DFT results

According to r2SCAN+rVV10, B6As3S (P-3m1) has a K_0 of 49 GPa. According to r2SCAN+rVV10, KSnF5 (P4/mmm) has a K_0 of 35 GPa. According to r2SCAN, triclinic Fe4As3P2S3 (P1) has a K_0 of 140 GPa. At the r2SCAN level, orthorhombic GdLuCu2Ge2 (Pmn21) shows a K_0 of 93 GPa.